First-principles data

## BiScO₃ (P2₁/c)
HISS results
theoretical smallest direct gap: 4.543 eV

## BiSbSeTe₂ (R3m), two-dimensional (2D) nanosheet, 3 layers
PBEsol+D3(BJ) results
theoretical smallest direct gap: 0.440 eV

## PtS₂ (platinum disulphide) (P6₃mc), two-dimensional (2D) nanosheet, 1 layer
sX-LDA results
theoretical smallest direct gap: 2.309 eV

## Ge₂STe (R3m)
revTPSS results
theoretical smallest direct gap: 0.359 eV

## WSTe (Pmma), two-dimensional (2D) nanosheet, 1 layer
TASK results
theoretical smallest direct gap: 1.592 eV

## B₅P₂AsSb₂ (Imm2)
r2SCAN meta-GGA results
theoretical smallest direct gap: 0.628 eV

## HgCs₂ClBr₃ (Immm)
HSE06 hybrid DFT results
theoretical smallest direct gap: 3.288 eV

## SnPbS₂ (P2₁/c), two-dimensional (2D) nanosheet, 2 layers
evGW0@PBEsol results
theoretical smallest direct gap: 2.069 eV

## RhBr₃ (rhodium bromide) (C2/m)
rVV10 results
theoretical smallest direct gap: 1.121 eV

## Ba₄SbI₅ (C2/m)
HSE12 results
theoretical smallest direct gap: 2.266 eV

## RbCaF₃ (rubidium calcium trifluoride) (P4/mbm)
HSE06 hybrid DFT results
theoretical smallest direct gap: 8.716 eV
lab value: RbCaF3 (Pm-3m): band gap = 10.9 eV

## Cd4S3Te (R3m), (11-20) surface, 6.3 Å film
r2SCAN meta-GGA results
theoretical smallest direct gap: 1.974 eV

## IrBiTe (P213), (001) surface, 6.5 Å film
HSE12 results
theoretical smallest direct gap: 0.953 eV

## HfSSe (P2₁/m), two-dimensional (2D) nanosheet, 2 layers
HSE06+D3(BJ) results
theoretical smallest direct gap: 1.491 eV

## Mg4SeTe3 (R3m), (11-20) surface, 11.2 Å film
HSE06 hybrid DFT results
theoretical smallest direct gap: 3.232 eV

## Pb₂MgS₃(112̄0) (P3̄m1), 12.0 Å film
HISS results
remark: doubtful: the cells may differ in a second way, such as a distortion that only some of them made, so their differences needn't come from the stated change
theoretical smallest direct gap: 2.542 eV